{"compound": "amorphous phase of WO3", "system": "reaction W-O + HBr → W-Br + H-O of one molecule with one W-O bond, at one 1.69 Å bond picked as typical, with the attacked W bonded to 5 O, and the leaving O to 1 W, in the product", "method": "r2SCAN+rVV10", "remark": "a learned potential made the glass; its cells are open ones, with large voids; the attacked bond doesn't fully break", "Bader effective charge of the W being attacked [e]": 2.97, "net atomic charge of the leaving O from Bader analysis [e]": -1.16, "partial charge (Bader) on the molecule's Br [e]": -0.38, "net atomic charge of the transferred H from Bader analysis [e]": 0.70}